DFT results

crystal, symmetry, case, method, remark, result
HCOOH adsorbed on Mo(110) precovered with 5.3 I per nm², -, 1.12 nm² cell, rev-vdW-DF2, -, Bader charge on the adsorbate (net) -0.99 e; adsorption-induced work function change -0.02 eV; largest harmonic frequency of the adsorbed species 3276 1/cm
ZnInGaO₄, R3m, "tungsten-on-indium substitution, ordered model, charge +2, 1 unpaired electron, no free-carrier scattering, 1e20 defects/cm³, averaged over directions", HSE06 (partly with r2SCAN force constants) + T-matrix and Boltzmann transport, "the same calculation in r2SCAN missed its lab check on dopants that give free carriers; the defect's scattering is probably a little low; leaves out scattering by the defect's spin or reorientation; the change in the bonds probably reaches beyond the atoms calculated; the real, disordered material conducts heat much less well", phonon thermal conductivity at 300 K with defect-induced force-constant changes but no mass difference 19.8 W m-1 K-1
HfO2, Pca21, "Mg on Hf's site next to Sc on Hf's site, charge 0, spin 1/2, about C1 symmetry, nucleus: O with 2 Hf at 2.12 to 2.16 Å and 1 Mg at 2.43 Å, with the most spin", HSE06, "a lower, rearranged state exists; the electron may be partly the host's own", Fermi contact hyperfine coupling a_iso of ¹⁷O -44.9 MHz; ¹⁷O dipolar hyperfine coupling T (A∥ = a_iso + 2T) -121 MHz; ¹⁷O quadrupole coupling constant -13.9 MHz; EFG asymmetry parameter η 0.16; spin-up minus spin-down electron count in the atom's Voronoi cell 0.802 electrons; l = 0 projected spin population in the atom's PAW sphere 0.011 electrons
an O vacancy with added F near the interface of orthorhombic Hf0.5Zr0.5O2(100) on amorphous SiO2, -, 1.8 Å into the orthorhombic Hf0.5Zr0.5O2 from interface 2, HSE06, one site in one model; not checked against measurements, "passivation energy ΔE_pass relative to gas-phase F₂ (negative = exothermic), E_F at midgap of orthorhombic Hf₀.₅Zr₀.₅O₂ -4.97 eV; passivation reaction energy (negative if exothermic) from HF, releasing 1/2 H2 (Fermi level at mid-gap of orthorhombic Hf0.5Zr0.5O2) -2.06 eV"
the reaction Ir(acac)(CO)2* → Ir(CH3C(O)CC(CH3)O)(CO)2* + H* on Ir(211) precovered with 7.7 O per nm², -, "1.82 nm² cell, acac: acetylacetonate", rev-vdW-DF2, this method missed its lab check on clean surfaces' barriers, transition-state energy referenced to the vapor-phase reactant -0.16 eV; difference in gas-referenced transition-state energy between the covered and clean surfaces (covered − clean) 3.15 eV
Mo₃Si, Pm3̄n, "Ar bound to the Si vacancy, Ar next to 12 Mo, including the vacancy's formation, Ar taken from Ar gas, removed Si referred to the pure element", r2SCAN, not checked against measurements, E_sol (no ZPE) 10.83 eV; E_sol (with ZPE) 10.85 eV
H-passivated Si(100)-2×1 surface made up of H–Si–Si–H dimers, -, "band of the Si-H stretch of SiH bonded to three Si (6 modes per cell) at the reacting site before the step Si-H* + Ru(EtCp)(dmpd) → Si-Ru(EtCp)* + Hdmpd (dmpd = 2,4-dimethylpentadienyl), 1.2 nm² cell", PBEsol, "not checked against measurements; rough, from few k-points", in-plane infrared intensity I_x + I_y per cell 110 km/mol
amorphous In-Ga mixed oxide with a molar In-to-Ga ratio of 3:1, -, "In atom (bonded to 4 O; 3.63 Å from the defect) at an O vacancy holding one H (charge +1; as H on metal; the missing O was bonded to 3 In and 1 Ga; nearest metals In at 2.1 Å, In at 2.1 Å, Ga at 2.4 Å, In at 2.6 Å and In at 3.6 Å)", LAK on r2SCAN geometries, "such values missed their lab check, which had only other elements; a learned potential made the glass", indium-115 quadrupolar coupling C_Q 227 MHz